First-principles data

| Compound | Symmetry | Case | Method | Remark | Result |
|---|---|---|---|---|---|
| Cs2Zn2Sb2SeS5 | Cm | - | PBE+D3(BJ) | - | harmonic mean of the directional hole effective masses 0.848 m0 |
| SnS2 | - | sheet | r²SCAN | - | harmonic mean of the directional hole effective masses 0.474 m0; average in-plane Young's modulus of the sheet 96.68 N/m |
| 2H-AlN | - | +0.8% uniaxial strain parallel to [0001] | PBEsol+D3 | - | harmonic mean of the directional hole effective masses 0.651 m0; total energy per atom referenced to zero strain 0.679 meV per atom; axial stress under uniaxial loading (tensile positive) 2.589 GPa |
| CdZn3Se2Te2 | Pm | biaxially strained by -1.2% in the (001) plane | r²SCAN | doubtful | harmonic mean of the directional hole effective masses 0.492 m0 |
| ordered GaP0.25As0.75 | Amm2 | - | GGA-PBE | - | harmonic mean of the directional hole effective masses 0.076 m0 |
| In2Ga3P2As3 | Imm2 | - | LDA | doubtful: the gap is so narrow that the bands may be inverted | harmonic mean of the directional hole effective masses 0.055 m0 |
| Li2PNbS6 | R3 | +2% uniaxial strain along [1-100], other dimensions held | optB88-vdW | doubtful | harmonic mean of the directional hole effective masses 1.497 m0 |
| Cu2InScO4 | P-3m1 | +1.5% biaxial strain in the (11-20) plane | GGA-PBE | doubtful | harmonic mean of the directional hole effective masses 1.261 m0 |
| NbVO5 | Cm | +2.25% [010]/[100] shear strain | PBE+U | - | harmonic mean of the directional hole effective masses 2.105 m0; total energy per atom referenced to zero strain 0.543 meV per atom; shearing stress 0.518 GPa |
| CuInBr4 | P2/m | - | PBE+D3(BJ) | doubtful | harmonic mean of the directional hole effective masses 2.635 m0 |
| Na2MgC2O6 | R-3 | at 7.5 GPa | GGA-PBE | doubtful | harmonic mean of the directional hole effective masses 5.975 m0 |
| ordered Sn0.5Ge0.5N | Ima2 | biaxially strained by +1.5% in the (010) plane | GGA-PBE | - | harmonic mean of the directional hole effective masses 0.662 m0; total energy per atom referenced to zero strain 4.240 meV per atom; average in-plane normal stress (+ tensile, − compressive) 3.253 GPa |